Calculations on the (1 0 1) surface plane of ThBa3Se7 (space group Imm2) with r²SCAN+rVV10 (remark: may be polar) yield a surface energy σ of 0.63 J m⁻².

Calculations on CuK2As (space group Cmcm) with r²SCAN+rVV10 yield a volumetric mass density of 3.32 g/cm^3, an energy relative to competing phases of -27 meV/atom and a cohesive energy of 2.70 eV per atom.

Calculations on Al7Mg (space group Fm-3m) with LDA yield a volumetric mass density of 2.70 g/cm^3, an energy relative to competing phases of 11 meV/atom and a N(EF) of 0.33 per eV per atom.

With r²SCAN+rVV10, we obtain for Sc4O (space group Cmce) a hyperbolic window width ΔE of 0.00 eV, a CIELAB chroma of 7, a lightness L* of 74, an a* value of -1, a b* component in CIE L*a*b* color space of 7 and a minimum ħω_p over polarizations of 1.77 eV.